compound & symmetry & method & result \\
\hline
NiMg11Sr & C2/m & r²SCAN & mean atoms-in-molecules (AIM) basin volume for Sr 22.3 Å^3; mean atoms-in-molecules (AIM) basin volume for Mg 16.3 Å^3; mean atoms-in-molecules (AIM) basin volume for Ni 68.9 Å^3 \\
Al4AgIrY2 & Amm2 & r²SCAN & B_0 95 GPa \\
CrY2S4 & Pca21 & r²SCAN & closest Cr–S contact distance 2.43 Å; closest Y–S contact distance 2.67 Å \\
C13H18O3 & P21 & r2SCAN+rVV10 & hull distance 161 meV atom⁻¹; cohesive energy 4.67 eV atom⁻¹; ρ 1.34 g cm⁻³ \\
RaSrBiCmO6 & P-1 & r²SCAN & closest Bi–O contact distance 2.11 Å; nearest-neighbour distance d(Cm–O) 2.27 Å; closest Sr–O contact distance 2.58 Å; closest Ra–O contact distance 2.81 Å \\
Ca2FeN2 & Pnma & r²SCAN & ΔE_f -0.81 eV atom⁻¹ \\
Li2TeS3 & P21/c & r²SCAN & elastic stiffness constant C44 19.0 GPa; elastic stiffness constant C55 18.2 GPa; elastic stiffness constant C66 19.5 GPa; elastic stiffness constant C15 0.8 GPa; elastic stiffness constant C25 0.9 GPa; elastic stiffness constant C35 3.7 GPa \\
DyLiGe & P-62m & r²SCAN & Dy 5d orbital occupancy per atom 2.0; occupied Dy 5d band center relative to the Fermi level -2.06 eV; Ge 4s orbital occupancy per atom 1.4; occupied Ge 4s band center relative to the Fermi level -8.04 eV; Ge 4p orbital occupancy per atom 3.5; occupied Ge 4p band center relative to the Fermi level -1.73 eV \\